| Compound | Space group | Method | Result |
|---|---|---|---|
| H4SnNBr3 | No. 146 | DFT (PBEsol) | lowest q = 0 optical phonon frequency ν_opt (minus sign if imaginary) 45.81 cm^-1; direction-averaged optical dielectric constant 5.025; directionally averaged long-wavelength refractive index 2.242 |
| CdGeBr6 | No. 148 | DFT (PBEsol) | lowest q = 0 optical phonon frequency ν_opt (minus sign if imaginary) 41.92 cm^-1 |
| Li4Rh4PbSi3 | No. 107 | PET-MAD-S 1.6 (machine-learned potential) | lowest q = 0 optical phonon frequency ν_opt (minus sign if imaginary) 76.56 cm^-1 |
| ZrZn2Ge | No. 123 | DFT (PBEsol) | lowest q = 0 optical phonon frequency ν_opt (minus sign if imaginary) 114.4 cm^-1; phonon-induced electrical resistivity parallel to the basal plane at 300 K 9.825 μΩ-cm; phonon-induced electrical resistivity in the c direction at 300 K 11.30 μΩ-cm; e-ph coupling constant 0.301; mean free path l_e of conduction electrons at 300 K 12.70 nm |